Calculated properties

[BEEF-vdW] FeMo₂NiTi₁₂ (space group No. 65) (remark: doubtful: it includes the strain energy of another functional's geometry): energy of mixing ΔE_mix (reference states: Ti₆MoFe and Ti₆MoNi, both in space group I4/mmm) = -5.118 meV atom⁻¹